First-principles data

| Formula | Case | Method | Remark | Result |
|---|---|---|---|---|
| bare WC(0001), ending in W | etch step HBr(g) → Br (on 3 W) + H (on 3 W) (HBr breaking its H-Br bond), surface area of 0.88 nm² per cell | rev-vdW-DF2//r²SCAN+rVV10 | not checked against measurements | ΔE from the separated reactants to the product -3.33 eV |
| reaction Ti(N(CH3)2)2(NH3)Cl* → Ti(N(CH3)2)2(NH2)Cl* + H* on N/Ti-terminated TiN(100) | - | optB88-vdW//rev-vdW-DF2 | this method puts whole depositions too far uphill | ΔE_rxn (species adsorbed separately) -0.74 eV |
| the reaction cyclo[C(C)CCHCHCH]* → CCHCHCHCC* on Al/Sc-terminated Al3Sc(111) | - | RPBE//rev-vdW-DF2 | not checked against measurements | ΔE_rxn (species adsorbed separately) 0.32 eV |
| chlorinated monoclinic HfO2(-111), with 2.3 terminal Cl and 6.9 bridging Cl per nm² | reaction Cl* + SiMe3(NMe2) → NMe2* + SiMe3Cl (SiMe3(NMe2) = (dimethylamino)trimethylsilane), 1.31 nm² cell | HSE06-D3(BJ)//r²SCAN+rVV10 | not checked against measurements; includes the strain of a crowded layer | E(adsorbed products) − E(separated reactants) 0.07 eV; net reaction energy with reactants and products at infinite separation 0.57 eV; desorption energy E_des of the gas-phase product 0.50 eV |
| surface reaction BH2Cl_ads → BHCl_ads + H_ads on single-crystal Co(0001) | - | RPBE//rev-vdW-DF2 | not checked against measurements | ΔE_rxn (species adsorbed separately) -0.18 eV |
| the reaction Al(CH3)3Cl* + NiCl* → Al(CH3)2Cl* + Ni(CH3)Cl* on Al/Ni-terminated NiAl(110) | - | rev-vdW-DF2 | this method puts whole depositions too far uphill | ΔE_rxn (species adsorbed separately) -0.89 eV |
| Y2O3 with an amorphous structure | reaction Y-O + H2O → Y-OH + H-O of one molecule with one Y-O bond, at one 2.18 Å bond picked as typical, with the attacked Y bonded to 6 O, and the leaving O to 5 Y at angles of 85°, 103°, 118° and 150° to the bond | r²SCAN+rVV10 | this method missed its lab check on reaction energies; a learned potential made the glass; other bonds change too; the search is unsure in glasses with a metal; the molecule falls apart with no barrier; the attacked bond doesn't fully break | energy of the product minus that of the free molecule plus the empty glass -1.47 eV |
| a-MoO3 with 4.1 OH/nm² (Mo native oxide model) | reaction [C4H9O3P]H* + HfCl4 → [C4H9O3P]HfCl3* + HCl at a full inhibitor layer of butylphosphonic acid (bound by BuPO3H2 + OH* → PC4H10O3* + H2O; 3.4 per nm²), A = 1.46 nm² per cell | ωB97M-V//r²SCAN+rVV10 | not checked against measurements; a chelated product may be lower; one patch of a glass that a learned potential made | E(adsorbed products) − E(separated reactants) -1.54 eV; net reaction energy with reactants and products at infinite separation -1.31 eV |